NH4Ge3O4(BO4) in P-1
functional: HSE06
calculated smallest direct gap: 5.33 eV
calculated E<sub>gap</sub> with SO coupling: 5.30 eV

Mn1 O8 Sb1 V2 in Cmmm, no. 65
functional: HSE06
calculated smallest direct gap: 2.12 eV
calculated E<sub>gap</sub> with SO coupling: 1.87 eV

Bi1 K1 in P2<sub>1</sub>/c, no. 14
functional: HSE06
calculated smallest direct gap: 0.85 eV
calculated E<sub>gap</sub> with SO coupling: 0.54 eV
calculated smallest same-k valence-to-conduction gap with SOC: 0.58 eV

Ge1 P1 Rb3 Se7 in P-1, no. 2
functional: HSE06
calculated smallest direct gap: 2.50 eV
calculated E<sub>gap</sub> with SO coupling: 2.48 eV

Rb2PuBr6 in Fm-3m
functional: HSE06
calculated smallest direct gap: 2.35 eV

Cl6 Cs2 K1 La1 in P2<sub>1</sub>/c, no. 14
functional: HSE06
calculated smallest direct gap: 6.85 eV
calculated E<sub>gap</sub> with SO coupling: 6.72 eV

Sr2DyCu2GaO7 in Ima2
functional: HSE06
remark: 4f levels left out
calculated smallest direct gap: 3.50 eV

Au1 Cs1 Te3 Th1 in Cmcm, no. 63
functional: HSE06
calculated smallest direct gap: 1.58 eV
calculated E<sub>gap</sub> with SO coupling: 1.44 eV
calculated smallest same-k valence-to-conduction gap with SOC: 1.45 eV